First-principles data

Ba2PdO3 (Immm), (010) surface, 6.2 Å film by PBE → near-Fermi-level density of states (DOS, window half-width ≈ 0.2 eV) 0.631 states/eV per atom
TiMnGa2 (Pmmm) by PBE → near-Fermi-level density of states (DOS, window half-width ≈ 0.2 eV) 0.712 states/eV per atom, mean Fermi velocity ⟨vF⟩ 3.208 10⁵ m/s, spin polarisation in the vicinity of the Fermi level 14.15 %, largest on-site spin moment 2.483 Bohr magnetons
HfTi3N2 (Amm2) by PBEsol → near-Fermi-level density of states (DOS, window half-width ≈ 0.2 eV) 0.474 states/eV per atom
TiWRuCu (P4mm) by PBEsol → near-Fermi-level density of states (DOS, window half-width ≈ 0.2 eV) 0.704 states/eV per atom, mean Fermi velocity ⟨vF⟩ 3.271 10⁵ m/s
rock-salt TaC (Fm-3m), (110) surface, 7.9 Å film by LDA → near-Fermi-level density of states (DOS, window half-width ≈ 0.2 eV) 0.435 states/eV per atom
FeCoB2 (Pmc21), (010) surface, 3.9 Å film by PBEsol → near-Fermi-level density of states (DOS, window half-width ≈ 0.2 eV) 0.950 states/eV per atom, spin polarisation in the vicinity of the Fermi level -75.28 %, largest on-site spin moment 2.581 Bohr magnetons
RuRh (C2/m) by r²SCAN → near-Fermi-level density of states (DOS, window half-width ≈ 0.2 eV) 1.103 states/eV per atom, mean Fermi velocity ⟨vF⟩ 4.286 10⁵ m/s
ZrNiSi₂ (010) surface (Pmn2₁), 17.2 Å thin film by PBEsol → near-Fermi-level density of states (DOS, window half-width ≈ 0.2 eV) 0.445 states/eV per atom
Ru₂B₃ (10-10) surface (P6₃/mmc), 5.0 Å thin film by PBEsol → near-Fermi-level density of states (DOS, window half-width ≈ 0.2 eV) 0.462 states/eV per atom
2H-TaS₂, 2D sheet, thickness of 5 layers by r²SCAN → near-Fermi-level density of states (DOS, window half-width ≈ 0.2 eV) 0.722 states/eV per atom
Ti₂BC (100) surface (P2₁/m), 13.1 Å thin film by PBE → near-Fermi-level density of states (DOS, window half-width ≈ 0.2 eV) 0.293 states/eV per atom
HfFeSi (010) surface (Pnma), 5.9 Å thin film by r²SCAN (remark: doubtful) → near-Fermi-level density of states (DOS, window half-width ≈ 0.2 eV) 0.870 states/eV per atom